Computed values

diffusion of the interstitial H along the Σ5 (210)[001] symmetric tilt grain boundary in diamond-cubic Si, charge 0 | HSE06 (remark: not checked against measurements) | energy of segregation of the defect from the Si bulk (negative when exothermic): -0.41 eV